PBEsol+DMFT gives Au1 In1 Pd4 (C2/m) (at 9 gigapascals) a largest lasting moment of a d shell in the paramagnet of 0.018 μB, a largest instantaneous moment of a d shell of 0.659 μB and a mass enhancement of the quasiparticles of 1.040.

PBEsol+DMFT predicts that Al1 In1 Sc1 Ti1 (I4/mmm) has a largest lasting moment of a d shell in the paramagnet of 0.847 μB, a largest instantaneous moment of a d shell of 1.791 μB and a mass enhancement of the quasiparticles of 1.843.

PBEsol+DMFT predicts that C1 Nb2 (P$\bar{3}$m1) has a largest lasting moment of a d shell in the paramagnet of 0.000 μB, a largest instantaneous moment of a d shell of 1.682 μB and a mass enhancement of the quasiparticles of 1.079.

PBEsol+DMFT predicts that Al2 Ti1 (Cmcm) has a largest lasting moment of a d shell in the paramagnet of 0.214 μB, a largest instantaneous moment of a d shell of 1.667 μB and a mass enhancement of the quasiparticles of 1.170.

PBEsol+DMFT predicts that Co2Si (Fm-3m) (on the lattice of Ir2Si) has a largest lasting moment of a d shell in the paramagnet of 0.483 μB, a largest instantaneous moment of a d shell of 1.498 μB and a mass enhancement of the quasiparticles of 1.823.

PBEsol+DMFT predicts that Cu1 S4 W1 (P2/c) has a largest lasting moment of a d shell in the paramagnet of 0.008 μB, a largest instantaneous moment of a d shell of 0.325 μB and a mass enhancement of the quasiparticles of 1.000.

PBEsol+DMFT predicts that Nb1 O2 (C2/m) has a largest lasting moment of a d shell in the paramagnet of 0.133 μB, a largest instantaneous moment of a d shell of 1.460 μB and a mass enhancement of the quasiparticles of 1.144.

PBEsol+DMFT gives Co1 Mn1 Ni2 (R$\bar{3}$m) a largest lasting moment of a d shell in the paramagnet of 3.173 μB and a largest instantaneous moment of a d shell of 3.429 μB.

PBEsol+DMFT gives Hf2 N4 Ti1 Zr1 (P4mm) a largest lasting moment of a d shell in the paramagnet of 0.147 μB, a largest instantaneous moment of a d shell of 1.447 μB and a mass enhancement of the quasiparticles of 1.110.

PBEsol+DMFT gives C1 N3 V4 (Pmm2) a largest lasting moment of a d shell in the paramagnet of 0.178 μB, a largest instantaneous moment of a d shell of 1.698 μB and a mass enhancement of the quasiparticles of 1.267.

PBEsol+DMFT gives Al2 Ru1 W1 (Ama2) a largest lasting moment of a d shell in the paramagnet of 0.057 μB, a largest instantaneous moment of a d shell of 1.505 μB and a mass enhancement of the quasiparticles of 1.060.

PBEsol+DMFT predicts that Si1 Ti1 (P2$_1$/m) has a largest lasting moment of a d shell in the paramagnet of 0.086 μB, a largest instantaneous moment of a d shell of 1.642 μB and a mass enhancement of the quasiparticles of 1.145.